Simulation summary

Q: What does PET-OMat-S (machine-learned potential) give for the (100) surface of Ni2SnSb in Pbcm (7.9 Å film)?
A: The surface energy is 1.13 J/m2.